First-principles data

GGA-PBE gives a neutral germanium-site vacancy in rhombohedral Sn2CGe (No. 160) (28-atom cell) a mean outward shift of the defect site's first shell of neighbours of -0.360 Å and a largest shift of a host atom of 0.438 Å.
r2SCAN+rVV10 predicts that a neutral native carbon interstitial in 4H-silicon carbide (No. 186) (72-atom cell, Si-rich) (remark: doubtful: it includes the strain energy of another functional's geometry) has a formation energy of 7.33 eV.
GGA-PBE predicts that a hexagonal Li-Pd compound LiPd(11-20) slab (No. 187) (5.5 Å film) (remark: doubtful) has a density of states within about 0.2 eV of the Fermi level of 0.381 states/eV per atom.
GGA-PBE predicts that rhombohedral gallium aluminum oxide Ga3AlO6 (No. 146) has a formation energy of -2.10 eV per atom.
r²SCAN predicts that Sn substituting for Al (next to 3 As and 1 Sb) in InAlAsSb (Pm) (1 in 8) has a lattice constant a of 7.590 Å, a lattice constant b of 4.367 Å, a lattice constant c of 7.527 Å, a mean distance from the doped site to its 4 nearest neighbours of 2.792 Å and a change in volume per atom of 2.157 %.
HSE06@PBE gives the (100) surface of Sr2CN2Cl2 (C2/m) (14.3 Å film) an electron affinity of 0.98 eV.
GGA-PBEsol gives a B1 aluminum nitride(001) slab (12.2 Å film) a theoretical band gap of 3.39 eV. In experiments on bulk AlN (phase not stated), the band gap is 6.2 eV (extrapolated to 0 K, Varshni fit).
GGA-PBE predicts that orthorhombic VWGe2Si2 (No. 38) has a density of states within about 0.4 eV of the Fermi level of 0.352 states/eV per atom.
r²SCAN predicts that a neutral Sb vacancy (next to 6 In) in InSb (Cmcm) (24-atom cell, Sb-rich) (remark: doubtful: it includes the strain energy of another functional's geometry) has a formation energy of 0.98 eV.
r²SCAN predicts that a sheet of gallium telluride has an ionization potential of 5.18 eV.
EAM (force field) predicts that a fcc cobalt(110) slab (11.2 Å film) has a surface energy of 2.60 J/m². In the lab, Co (Fm-3m) shows a mean surface energy of 2.282 J/m² (high temperature, near melting point).
GGA-PBEsol gives a neutral nitrogen-site vacancy (next to 1 Nb and 5 Zr) in orthorhombic zirconium niobium nitride Zr3NbN4 (No. 65) (32-atom cell) a density of states within about 0.4 eV of the Fermi level of 0.356 states/eV per atom.
PET-OMat-S (machine-learned potential) predicts that a trigonal zinc silicon nitride(11-20) slab (No. 156) (6.1 Å film) has a surface energy of 1.04 J/m².
GGA-PBE predicts that triclinic Nb8As5P2Se (No. 1) (close pair) has an interaction energy of the pair (negative for attraction) of 0.048 eV.
r2SCAN+D3(BJ)-ATM predicts that tetragonal thorium germanate (No. 88) has a formation energy of -3.05 eV per atom.
GGA-PBE gives a tin-for-gallium substitution in CuPt-ordered InGaAs2 (under +0.8% of biaxial strain in the (0001) plane ({111} on the underlying cubic axes), 1 in 7) a lattice constant a of 4.257 Å, a lattice constant c of 20.86 Å, a mean distance from the doped site to its 4 nearest neighbours of 2.715 Å and a change in volume per atom of 0.946 %.
r2SCAN+D3(BJ) gives a sheet of rhombohedral PdPtSTe (No. 160) (4 layers) a cleavage energy of 0.78 J/m².
GGA-PBEsol predicts that a sheet of Bi3SbSe3Te3 has a formation energy of -0.22 eV per atom.
AM05 predicts that GaAlAs2 (P3m1) (under +2.4% of biaxial strain in the (0001) plane) has a theoretical widest gap near the Fermi level of 0.508 eV and a theoretical gap between filled and empty levels of 0.508 eV.
MACE-MPA-0 (machine-learned potential) gives a rhombohedral lead cadmium telluride PbCdTe2(10-10) slab (No. 166) (3.9 Å film) a surface energy of 0.22 J/m².
r²SCAN gives a tungsten-for-vanadium substitution in orthorhombic hafnium vanadium oxide HfVO4 (No. 31) (1 in 4) a lattice constant a of 3.113 Å, a lattice constant b of 9.418 Å, a lattice constant c of 4.703 Å, a mean distance from the doped site to its 6 nearest neighbours of 1.936 Å and a change in volume per atom of 3.056 %.
GGA-PBEsol gives orthorhombic BaSrHfZrO6 (No. 47) a mean distance from Zr to its 6 nearest neighbours of 2.075 Å.
r2SCAN+D3(BJ) gives a bromine-for-sulfur substitution in trigonal TiSSe (No. 164) (1 in 8) (remark: doubtful) a density of states within about 0.4 eV of the Fermi level of 0.423 states/eV per atom.
GGA-PBEsol predicts that a (101) film of Ni-Fe compound NiFe (about 10 Å thick, with Mn for the outermost Fe) (remark: doubtful: the result may have an error that comes from the set-up or the analysis) has a distance from a replaced site to the nearest atom of the rest of the film of 2.482 Å.